Simulation summary

YPd6Al [P4/mmm, no. 123]
functional: r²SCAN
states at the Fermi level per eV per atom of its element (Y 4d): 0.38
states at the Fermi level per eV per atom of its element (Pd 4d): 0.58
states at the Fermi level per eV per atom of its element (Al 3p): 0.16

YIrCu [Imma, no. 74]
functional: r²SCAN
states at the Fermi level per eV per atom of its element (Y 4d): 0.46
states at the Fermi level per eV per atom of its element (Ir 5d): 0.43
states at the Fermi level per eV per atom of its element (Cu 3d): 0.12

Au2ZnIn2 [Pmmn, no. 59]
functional: r²SCAN
states at the Fermi level per eV per atom of its element (Au 5d): 0.064
states at the Fermi level per eV per atom of its element (Zn 3d): 0.006
states at the Fermi level per eV per atom of its element (In 5s): 0.092
states at the Fermi level per eV per atom of its element (In 5p): 0.33

AgGaAl6 [P4/mmm, no. 123]
functional: r²SCAN
states at the Fermi level per eV per atom of its element (Ag 4d): 0.083
states at the Fermi level per eV per atom of its element (Ga 4s): 0.10
states at the Fermi level per eV per atom of its element (Ga 4p): 0.34
states at the Fermi level per eV per atom of its element (Al 3p): 0.27

NiZn [C2/m, no. 12]
functional: r²SCAN
states at the Fermi level per eV per atom of its element (Ni 3d): 0.65
states at the Fermi level per eV per atom of its element (Zn 3d): 0.010

Y3Cu2Ag [P4/mmm, no. 123]
functional: r²SCAN
states at the Fermi level per eV per atom of its element (Y 4d): 0.73
states at the Fermi level per eV per atom of its element (Cu 3d): 0.095
states at the Fermi level per eV per atom of its element (Ag 4d): 0.050

TaNiIrZn [F-43m, no. 216]
functional: r²SCAN
states at the Fermi level per eV per atom of its element (Ta 5d): 0.10
states at the Fermi level per eV per atom of its element (Ni 3d): 0.11
states at the Fermi level per eV per atom of its element (Ir 5d): 0.041
states at the Fermi level per eV per atom of its element (Zn 3d): 0.002

Nb2InB [R-3m, no. 166]
functional: r²SCAN
states at the Fermi level per eV per atom of its element (Nb 4d): 0.38
states at the Fermi level per eV per atom of its element (In 5s): 0.005
states at the Fermi level per eV per atom of its element (In 5p): 0.087
states at the Fermi level per eV per atom of its element (B 2p): 0.034